Simulation summary

## trigonal SiGe<sub>3</sub> (11-20) surface (P3m1, no. 156), H-terminated 8.0 Å slab
PBEsol results
electron affinity: 3.17 eV

## orthorhombic Si<sub>3</sub>C<sub>2</sub>Ge (100) surface (Imm2, no. 44), 9.7 Å slab
PBE results
electron affinity: 4.68 eV